First-principles data

Q: What does HSE give for V_Ra⁰ in cubic radium lanthanum osmium oxide (Ra2LaOsO6) in Fm-3m, No. 225 (30-atom simulation cell) (remark: not the ground state)?
A: The theoretical gap between filled and empty levels is 0.214 eV, the net spin moment of the cell is 7 μB and the largest spin moment on one atom is 1.639 μB.

Q: What does GGA-PBEsol give for the (100) surface of NiAg2Cu4 in I4mm (6.9 Å film)?
A: The density of states within about 0.2 eV of the Fermi level is 0.510 states/eV per atom.

Task: estimate the PBEsol+SOC result for the (110) surface plane of cubic Ti-Mn-Pt-Al compound TiMnPtAl in F-43m, No. 216 (4.2-Å-thick slab) (remark: doubtful).
Answer: largest spin moment on one atom 3.014 μB and largest orbital moment on one atom, in size 0.032 μB

Task: estimate the GGA-PBEsol result for Cr_Nb in hexagonal niobium disilicide (doped with 11.1% chromium).
Answer: density of states within about 0.4 eV of the Fermi level 0.346 states/eV per atom

Task: estimate the r²SCAN result for orthorhombic silver tetraiodozincate in Pmn2_1, No. 31.
Answer: lattice constant a 9.095 Å, lattice constant b 7.689 Å and lattice constant c 7.330 Å

Q: What does r²SCAN give for monoclinic tantalum ruthenium nickel silicide (TaRuNiSi3) in Cm, No. 8?
A: The density of states within about 0.4 eV of the Fermi level is 0.358 states/eV per atom.

Q: What does GGA-PBEsol give for trigonal CdS3SeZn3 in P3m1, No. 156?
A: The theoretical widest gap near the Fermi level is 0.700 eV and the theoretical gap between filled and empty levels is 0.700 eV.

Q: What does r2SCAN+D4 give for monoclinic BiIn2SbTe6 in Pm, No. 6?
A: The formation energy is -0.29 eV per atom.

Q: What does mBEEF give for Rh substituting for Co (next to 11 Co and 1 Cr) in CrCo8 in I4/mmm (1 in 24)?
A: The density of states within about 0.4 eV of the Fermi level is 0.774 states/eV per atom, the spin polarisation near the Fermi level is -20.97 %, the net spin moment of the cell is 46.38 μB and the largest spin moment on one atom is 2.264 μB.

Q: What does r²SCAN give for S substituting for Se in KAgCdSe2 in P-1 (1 in 12)?
A: The theoretical widest gap near the Fermi level is 2.013 eV and the theoretical gap between filled and empty levels is 2.013 eV.

Q: What does LDA give for the (100) surface of MoAl4 in I4/m (9.8 Å film)?
A: The work function is 4.71 eV.

Q: What does MGGAC give for Na3LiBe4Sb4 in I4mm?
A: The mean electron effective mass is 0.34 electron masses.

Task: estimate the HISS result for HCoO2 in R-3m.
Answer: theoretical smallest direct gap 5.336 eV

Q: What does r2SCAN+D3(BJ) give for Ba5As2 in C2/c?
A: The formation energy is -0.91 eV per atom.

Task: estimate the r²SCAN result for orthorhombic Sr-Mg-In compound Sr8MgIn2 in Immm, No. 71.
Answer: density of states within about 0.4 eV of the Fermi level 0.794 states/eV per atom

Q: What does GGA-PBEsol give for wolframite-type FeMoO4 in P2/c?
A: The shortest distance between two atoms is 1.814 Å.